DFT results

Q: What does vdW-DF2 give for InTe2Y (R3m) (on the lattice of InBiTe2) (remark: without LO-TO splitting)?
A: The highest zone-center phonon is 148 cm-1.

Q: What does DFT (PBEsol) give for AsScY (P4/nmm) (remark: without LO-TO splitting)?
A: The highest zone-center phonon is 282 cm-1.